Y₇GaN₈ (P6̄m2)
functional: DFT (PBEsol)
computed minimum direct band gap: 1.056 eV